Calculated properties

Within r2SCAN+rVV10//rev-vdW-DF2, Ni(Me-amd)2 adsorbed on Al/Ni-terminated NiAl(110) precovered with 4.9 CN per nm² (1.64 nm² cell, Me-amd: N,N'-dimethylacetamidinate) (remark: the same calculation in rev-vdW-DF2 missed its lab check on clean surfaces) is found to have an adsorption energy ΔE_ads (exothermic negative) of -3.34 eV.
hydroxylated α-Al2O3(0001) (15.3 bridging OH per nm²) with adsorbed SbI3 (coverage 0.73 per nm², intact) was studied in r2SCAN+rVV10 (remark: not checked against measurements), where its adsorbate binding energy Eb (more negative = stronger binding) equals -1.24 eV.